First-principles data

According to HSE06 on r2SCAN geometries, an O atom (bonded to 1 In and 2 Zn; 2.64 Å from the defect) at an O vacancy holding two H (charge +2; as one H on metal and a hydroxyl; the missing O was bonded to 2 Ga and 1 Zn; nearest metals Ga at 1.8 Å, Zn at 2.0 Å, Ga at 2.7 Å, Zn at 3.1 Å and Zn at 3.6 Å) in InGaZnO4 (amorphous, low density, 5.24 g/cm³) (remark: such values missed their lab check; a learned potential made the glass) has a quadrupole coupling C_Q of ¹⁷O of 4.20 MHz.